compound & space group & case & method & remark & result \\
\hline
Sn₂WO₅ & P2₁/c & (110)-oriented surface, SnO termination above O, half a layer of Sn₂O₂ and SnWO, from the bulk band edges & r2SCAN+rVV10 & - & ionization potential (IP) 5.90 eV \\
Zn₅TeSe₄ & I-4m2 & V_Zn, 4e site (0, 0, 0.19) & r2SCAN with HSE06 band edges & further charges may be stable & trap level Et − Ev (2−/1−) 1.19 eV; trap depth Ec − Et (2−/1−) 0.88 eV \\
monoclinic silicon pyrophosphate & P2₁/c & (001)-oriented surface, O termination above O & r2SCAN meta-GGA & - & surface formation energy 0.86 J m-2 \\
Sr₂CaWO₆ & P2₁/c & N_O, 4e site at (0.27, 0.73, 0.45), most favorable growth conditions for the defect & r2SCAN with HSE06 band edges & further charges may be stable & formation energy with the Fermi level at midgap 1.87 eV \\
Sc₂FeGe₂ & C2/m & (001)-oriented surface, Sc termination above Ge & r2SCAN meta-GGA & - & surface formation energy 1.28 J m-2 \\
CaHfS3 & Pnma & Hf vacancy & HSE06 hybrid DFT & - & trap level Et − Ev (2+/4+) 0.32 eV; trap depth Ec − Et (2+/4+) 2.02 eV; trap level Et − Ev (0/2+) 0.57 eV; trap depth Ec − Et (0/2+) 1.77 eV; trap level Et − Ev (4−/0) 1.23 eV; trap depth Ec − Et (4−/0) 1.11 eV \\
VH2 & I4/mmm & (100) surface, ending in VH2 over VH2 & r2SCAN meta-GGA & - & local magnetic moment of the topmost V atoms 1.69 μ_B \\
Na2Cr2O7 & P-1 & (011) surface, ending in half a plane of O over O, Cr, half a plane of O and Na2CrO3, from the bulk band edges & HSE06 hybrid DFT & - & E_vac − E_CBM 4.94 eV \\
La₂RhBi₄ & P-4m2 & (001)-oriented surface, La termination above Bi & r2SCAN+rVV10 & - & work function 2.74 eV \\
Bi2(CO3)3 & I213 & (111) surface, ending in 3 O over 3 O and 3 O, from the bulk band edges & HSE06 hybrid DFT & - & ionization potential (IP) 8.13 eV \\
NdAuSn & P6₃mc & (0001)-oriented surface, Au termination above Sn and, on the other side, Nd termination above Sn & r2SCAN meta-GGA & - & mean surface energy γ 1.29 J m-2; mean tensile surface stress averaged over in-plane directions 0.7 N/m \\
Ba3Al3As5 & R-3c & Se on As's site, site 18e at 0.63 0 0.25 & r2SCAN+rVV10 with HSE06 band edges & - & trap level Et − Ev (0/1+) 1.85 eV; trap depth Ec − Et (0/1+) 0.09 eV; trap level Et − Ev (1−/0) 1.85 eV; trap depth Ec − Et (1−/0) 0.09 eV \\
chalcopyrite cadmium silicon arsenide & - & As_Cd & r2SCAN with HSE06 band edges & - & 0–0 transition energy for hole capture starting from charge state 0 0.87 eV; structural relaxation energy after a defect of charge 0 captures a hole 0.38 eV; mean phonon energy ħω for hole capture at q = 0 20 meV; S (Huang–Rhys, lower bound) for h⁺ capture at q = 0 19.1; classical energy barrier for hole capture by multiphonon emission at charge 0 0.16 eV; luminescence band maximum for radiative capture of a hole by the defect with charge 0 0.49 eV \\
SrIn2O4 & Pnma & Sr vacancy & r2SCAN with HSE06 band edges & further charges may be stable & free-to-bound emission linewidth at 300 K (electron capture in charge state -1) 0.59 eV \\
Cs2CdSn3Se8 & P212121 & Cd on Sn's site, site 4a at 0.23 0.43 0.98, in the growth that favours it most & r2SCAN+rVV10 with HSE06 band edges & further charges may be stable & formation energy with the Fermi level at midgap 1.23 eV \\
Rh₇B₃ & P6₃mc & neutral V_B, B-rich limit & r2SCAN meta-GGA & - & formation energy without structural relaxation 1.71 eV; change in net magnetic moment 0.0 μ_B \\